Simulation summary

| crystal | symmetry | method | remark | result |
|---|---|---|---|---|
| LiSrP | P63/mmc | r2SCAN | - | cell volume per atom 22.2 Å^3/atom |
| VNiB2 | Pmma | PBE | - | ρ 6.28 g/cm³; cohesion energy 6.11 eV atom⁻¹; D(E_F) 0.55 per eV per atom |
| TaSe3 | P21/m | r²SCAN+rVV10 | - | ρ 7.94 g/cm³; ΔE vs. competing phases -52 meV/atom; cohesion energy 4.87 eV atom⁻¹; D(E_F) 0.15 per eV per atom |
| Zr4MoC5 | I4/m | r2SCAN | - | magnetic moment 0.00 μ_B/atom |
| Zr6FeNi2 | I4/mcm | PBE | - | calculated bandgap energy 0.00 eV |
| FeAlBr6 | R3 | r²SCAN+rVV10 | - | magnetic moment 0.00 μ_B/atom |
| BeCO3 | P3121 | HSE06 | - | calculated minimum vertical gap between the valence and conduction bands 8.18 eV |
| ZrBe2C2 | P-3m1 | r²SCAN+rVV10 | - | ρ 4.71 g/cm³; ΔE vs. competing phases 70 meV/atom; cohesion energy 6.36 eV atom⁻¹; D(E_F) 0.06 per eV per atom |
| Cs2SiH6 | Fm-3m | r2SCAN | - | ρ 3.22 g/cm³; ΔE vs. competing phases -111 meV/atom; cohesion energy 2.51 eV atom⁻¹ |
| CrHSeS | I41md | PBE | - | formation enthalpy -0.41 eV atom⁻¹ |
| PrCo4B | P6/mmm | PBE | 4f levels left out | calculated bandgap energy 0.00 eV |
| Sr3NiTaO7 | Cmcm | r²SCAN+U | the magnetic order is undecided | maximum local moment m_max 1.09 Bohr magnetons; magnetization 0.00 T; magnetic energy difference ΔE = E_other − E_FM (lowest-energy other order) 0.0 meV per magnetic atom |